Computed values

transition-state theory on PBEsol gives a single Ru adatom on two layers of pseudomorphic Ag on Ru(0001) (remark: not checked against measurements; the adatom is metastable, as it's lower once it enters or rearranges the surface; the added element's arrangement is assumed; the prefactor is assumed, and may be tenfold off) a rate per path of exchange with a surface atom (25 °C) of 64 s⁻¹, a rate per path of exchange with a surface atom (100 °C) of 13000 s⁻¹, a rate per path of exchange with a surface atom (250 °C) of 6e+06 s⁻¹ and a rate per path of exchange with a surface atom (400 °C) of 1.9e+08 s⁻¹.